Simulation summary

crystal & space group & case & functional & result & measured \\
\hline
Ga$_{5}$P$_{4}$As & R3m, rhombohedral & under uniaxial strain of +1.6% in the [1$\bar{1}$00] direction & DFT-r2SCAN & calculated smallest direct gap 1.551 eV & GaP0.8As0.2 (alloy, F-43m): smallest direct gap = 2.44 eV (polycrystal, 1e+17 carriers per cm³, 300 K, electroreflectance) \\
TlIn & P4/mmm, tetragonal & - & PET-MAD-S 1.6 (machine-learned potential) & average volume per atom 28.5 Å³ per atom & - \\
InGaAlAs$_{3}$ & Cm, monoclinic & Cm ordering, 57% unlike pairs & PET-OMAD-S (machine-learned potential) & isotropic aggregate V$_{P}$ 4.525 km/s; polycrystalline transverse sound velocity 2.483 km/s; Debye temperature derived from elastic moduli 283.8 K & - \\
BaSrHfSnO$_{6}$ & Pmmm, orthorhombic & under uniaxial strain of -0.8% in the [010] direction & PET-OMAD-S (machine-learned potential) & average volume per atom 13.8 Å³ per atom & - \\